r²SCAN-D4//ωB97X-D3(BJ) gives the gas-phase oxidative addition Ru(C2H5)Cp(CO) + SiH2Cl2 → RuH(SiHCl2)(C2H5)Cp(CO) (remark: the same calculation in ωB97M-V missed its lab check on activation energies) an activation enthalpy at 298 K (from separated reactants, singlet path) of 36.5 kJ/mol.

PBE0-D3(BJ)//ωB97X-D3(BJ) predicts that the gas-phase oxidative addition Pt(acac)2 + Si2H6 → Pt(SiH3)2(acac)2 (acac: acetylacetonate) (remark: the same calculation in ωB97M-V missed its lab check on activation energies) has an activation enthalpy at 298 K (from separated reactants, singlet path) of 100.6 kJ/mol.

CCSD(T)//PBE0-D3(BJ) predicts that the gas-phase reaction Li(iPr-amd) + H2O → Li(OH) + HiPr-amd (iPr-amd: N,N'-diisopropylacetamidinato) (remark: not checked against measurements; the saddle lies below the separated products; the reactants first form a complex; the barrier from the reactants' complex may be much higher) has an activation enthalpy at 298 K (one step, from separated reactants) of -64.0 kJ/mol.

ωB97M(2)//PBE0-D3(BJ) gives the gas-phase reaction TiCl4 + H2S → TiCl3(SH) + HCl (remark: not checked against measurements; the barrier from the reactants' complex may be much higher) an activation enthalpy at 298 K (one step, from separated reactants) of 90.5 kJ/mol.

r²SCAN-D4//ωB97X-D3(BJ) gives gas-phase silyl group transfer between MoO2F2 and SiH2Cl2 producing MoO2(SiHCl2)F and HF (remark: not checked against measurements) an activation enthalpy at 298 K (from separated reactants, singlet path) of 160.6 kJ/mol.

PBE0-D3(BJ)//ωB97X-D3(BJ) gives the bimolecular gas-phase exchange TaI5 + Si2H6 → TaHI4 + SiH3SiH2I (remark: not checked against measurements) an activation enthalpy at 298 K (from separated reactants, singlet path) of 46.6 kJ/mol.

r²SCAN-D4//ωB97X-D3(BJ) gives the gas-phase silylation Zn(C2H5)2 + Si2H6 → Zn(C2H5)(SiH3) + SiH3CH2CH3 (remark: not checked against measurements) an activation enthalpy at 298 K (from separated reactants, singlet path) of 112.9 kJ/mol.

ωB97M(2)//PBE0-D3(BJ) gives the gas-phase reaction Si(NMe2)4 + NH3 → Si(NH2)(NMe2)3 + HNMe2 (remark: not checked against measurements; the barrier from the reactants' complex may be much higher) an activation enthalpy at 298 K (one step, from separated reactants) of 153.7 kJ/mol.

r²SCAN-D4//PBE0-D3(BJ) predicts that the gas-phase reaction Al(CH3CH(CH2)CH3)Cl2 → AlHCl2 + CH3C(CH2)CH3 (remark: the same calculation in ωB97M-V missed its lab check on main-group barriers; the saddle lies below the separated products) has an activation enthalpy at 298 K (one step) of 99.8 kJ/mol.

PW6B95-D3(BJ)//ωB97X-D3(BJ) predicts that the gas-phase addition VOCl3 + H2O → V(OH)2Cl3 (remark: not checked against measurements) has an activation enthalpy at 298 K (from separated reactants, singlet path) of 129.7 kJ/mol.

r²SCAN-D4//PBE0-D3(BJ) gives the gas-phase reaction La(tBu)3 → LaH(tBu)2 + Me2C=CH2 (remark: not checked against measurements; the saddle lies below the separated products) an activation enthalpy at 298 K (one step) of 46.5 kJ/mol.

r²SCAN-D4//ωB97X-D3(BJ) predicts that the gas-phase reaction Hf(MeCp)2(CH3)2 + SiH3NHSiH3 → Hf(N(SiH3)2)(MeCp)2(CH3) + CH4 (second reactant: a molecular model of an imide bridge; surface modeled: silicon nitride) (remark: not checked against measurements) has an activation enthalpy at 298 K (from separated reactants, singlet path) of 49.3 kJ/mol.

PW6B95-D3(BJ)//ωB97X-D3(BJ) (ωB97X-V for some structures) predicts that the gas-phase reaction MoOCl4 + Si(NH2)(OSiH3)3 → Mo(NHSi(OSiH3)3)(OH)Cl4 (second reactant: a molecular model of an amino group on oxide; surface modeled: silicon oxynitride) (remark: not checked against measurements) has an activation enthalpy at 298 K (from separated reactants, singlet path) of 123.4 kJ/mol.

PBE0-D3(BJ) predicts that the gas-phase reaction Hf(OiPr)4 + HF → HfF(OiPr)3 + iPrOH (remark: not checked against measurements; the reactants first form a complex; the barrier from the reactants' complex may be much higher) has an activation enthalpy at 298 K (one step, from separated reactants) of -45.5 kJ/mol and an activation entropy at 298 K and 1 bar (one step, from separated reactants) of -171 J/(mol K).

ωB97M-V//ωB97X-D3(BJ) predicts that the formation of Mo(NH2O)(OH)Cl2 from MoO2Cl2 and NH3 via gas-phase addition (remark: not checked against measurements) has an activation enthalpy at 298 K (from separated reactants, triplet path) of 309.3 kJ/mol.

PBE0-D3(BJ) predicts that the gas-phase reaction AlMe2(OiPr) + NH3 → AlMe(NH2)(OiPr) + CH4 (remark: not checked against measurements; the barrier from the reactants' complex may be much higher) has an activation enthalpy at 298 K (one step, from separated reactants) of 13.0 kJ/mol and an activation entropy at 298 K and 1 bar (one step, from separated reactants) of -158 J/(mol K).